r²SCAN+D3(BJ) gives Ca2PbBr6 (calcium lead bromide) (C2/m, No. 12) (remark: doubtful) a harmonic mean of the directional hole effective masses of 1.505 mₑ.

LAK gives Sn3SiO8 (P-4m2, No. 115) (remark: doubtful) a harmonic mean of the directional hole effective masses of 3.457 mₑ.

PBEsol+D3(BJ) predicts that MgZn4SeS4 (Cm, No. 8) has a harmonic mean of the directional hole effective masses of 0.417 mₑ.

TASK gives HfZr3Se4H8 (R3m) a harmonic mean of the directional hole effective masses of 4.078 mₑ.

r²SCAN+rVV10 predicts that SrMnF6 (strontium manganese fluoride) (R-3m, No. 166) has a harmonic mean of the directional hole effective masses of 4.155 mₑ and a highest spin magnetic moment among all atomic sites of 2.560 μ_B.

rVV10 gives Al3GaS4I4 (Cm, No. 8) a harmonic mean of the directional hole effective masses of 0.782 mₑ, a Hill shear modulus of 12.82 GPa, a VRH Young's modulus of 31.99 GPa, a frequency of the highest optical mode at Γ in the computed cell of 413.7 cm⁻¹, a formation energy referenced to the Pmn21 phases of GaSI and AlSI of 0.661 meV atom⁻¹ and a Voigt-Reuss-Hill Poisson ratio ν_VRH of 0.248.

HLE17 predicts that MgCdZnSe2S (C2) has a harmonic mean of the directional hole effective masses of 0.569 mₑ.

DFT-PBEsol gives Ba2MgB2S6 (C2/m, No. 12) (remark: doubtful) a harmonic mean of the directional hole effective masses of 0.680 mₑ.

HSE06+D3 predicts that InSbSe (Pm, No. 6) has a harmonic mean of the directional hole effective masses of 0.927 mₑ.

TASK predicts that SrTeH6 (C2/m, No. 12) (remark: doubtful) has a harmonic mean of the directional hole effective masses of 0.576 mₑ.

r²SCAN+rVV10 gives CaZnO2 (Pmmn) (remark: doubtful) a harmonic mean of the directional hole effective masses of 0.877 mₑ.

TM gives InAlS3 (Cmc21) a harmonic mean of the directional hole effective masses of 1.047 mₑ.

MGGAC predicts that US2Cl2 (R-3m, No. 166) has a harmonic mean of the directional hole effective masses of 1.935 mₑ.

DFT (r2SCAN) predicts that MgSiPAs (I212121) has a harmonic mean of the directional hole effective masses of 0.318 mₑ.

DFT-PBEsol predicts that LaTl5Te4 (lanthanum thallium telluride) (C2/m, No. 12) has a harmonic mean of the directional hole effective masses of 0.368 mₑ, a Hill shear modulus of 6.53 GPa, a VRH Young's modulus of 17.99 GPa, a Voigt-Reuss-Hill Poisson ratio ν_VRH of 0.378 and a polycrystalline P-wave velocity of 2.066 km/s.

r²SCAN+rVV10 gives LiTaNb2O8 (lithium tantalum niobium oxide) (P-1, No. 2) (remark: doubtful) a harmonic mean of the directional hole effective masses of 2.245 mₑ.

DFT (r2SCAN) predicts that MgBeZn2Te4 (magnesium beryllium zinc telluride) (P3m1, No. 156) has a harmonic mean of the directional hole effective masses of 0.364 mₑ.

DFT (r2SCAN) predicts that Sr2BiSbO2Te3 (Cm, No. 8) (remark: doubtful) has a harmonic mean of the directional hole effective masses of 0.358 mₑ.

DFT (r2SCAN) predicts that Zn3NiO4 (zinc nickel oxide) (Cmmm, No. 65) (remark: not the ground state; doubtful) has a harmonic mean of the directional hole effective masses of 0.879 mₑ.

DFT (r2SCAN) gives SbAs3Se8 (Cm) a harmonic mean of the directional hole effective masses of 0.268 mₑ.

DFT (LDA) gives Ca5MgS6 (calcium magnesium sulfide) (C2/m, No. 12) a harmonic mean of the directional hole effective masses of 0.475 mₑ.

mBJ predicts that LaInZnTeSe2 (Pm, No. 6) has a harmonic mean of the directional hole effective masses of 0.554 mₑ.

mBJ gives FrCs2NbO4 (francium cesium niobium oxide) (I-42m, No. 121) (remark: doubtful) a harmonic mean of the directional hole effective masses of 5.491 mₑ.

r²SCAN+D3(BJ) predicts that a 2D sheet of RhTeBr (P2_1/m, No. 11) (thickness of 2 layers) (remark: doubtful) has a harmonic mean of the directional hole effective masses of 0.858 mₑ.

DFT (r2SCAN) predicts that FrAuI2Cl (I4/mmm, No. 139) has a harmonic mean of the directional hole effective masses of 0.205 mₑ.

DFT-PBEsol gives PbGe11O16 (C222, No. 21) a harmonic mean of the directional hole effective masses of 1.012 mₑ and a formation energy referenced to the P42/mbc phases of Pb3O4 and Ge3O4 of 87.73 meV atom⁻¹.

GAM predicts that Rb3K2CuAsP (R3m) (remark: doubtful) has a harmonic mean of the directional hole effective masses of 1.332 mₑ.

DFT (r2SCAN) gives Cu6V2S4Te3Se (Cm, No. 8) a harmonic mean of the directional hole effective masses of 0.486 mₑ and a formation energy referenced to the Cmm2 phases of Cu3VS2Te2 and Cu3VS2Se2 of 0.426 meV atom⁻¹.

DFT (LDA) predicts that a 2D sheet of Ga2TeSe (Pnma, No. 62) (thickness of 2 layers) has a harmonic mean of the directional hole effective masses of 1.671 mₑ.

DFT (r2SCAN) gives In2HfO5 (indium hafnium oxide) (Cmcm, No. 63) a harmonic mean of the directional hole effective masses of 1.500 mₑ.

rVV10 gives NiCO5 (P1, No. 1) (remark: doubtful: the run may have ended in a false, metastable or unconverged electronic or spin state) a harmonic mean of the directional hole effective masses of 2.283 mₑ and a highest spin magnetic moment among all atomic sites of 1.141 μ_B.

BEEF-vdW predicts that BaAgCuS2 (barium silver copper sulfide) (Cmme, No. 67) has a harmonic mean of the directional hole effective masses of 0.710 mₑ.